DFT results

Cr2Te2BrI (Pmm2), spins alternating (110) planes | rev-vdW-DF2 (remark: doubtful: the gap is so narrow that the bands may be crossed or inverted) | calculated band gap: 0.14 eV
CoPt2Cu2 (P-3m1), -2.4% uniaxial strain along [0001] | PBEsol+DMFT | calculated band gap: 0.00 eV
Sc4In2GaN7 (I4mm) | DFT (PBEsol) (remark: doubtful: the gap is so narrow that the bands may be crossed or inverted) | calculated band gap: 0.13 eV
A15 V3Pt, at 6 GPa | HSE06 hybrid DFT | calculated band gap: 0.00 eV; vs lab value: V3Pt (A15, Pm-3n) at ambient pressure: band gap = 0 eV (a metal, no gap)